Computed values

(112)[1-10] symmetric tilt grain boundary in θ-CuAl2 doped with interstitial boron, with 1.21 solute atoms per square nanometre
functional: RPBE
remark: not checked against measurements; may include another fault beside the boundary; a lower structure may exist; the solute's site lies off the boundary plane; the functionals disagree on the sign
E_seg (best site, relative to the matching site in bulk CuAl2, negative if bound): 0.04 eV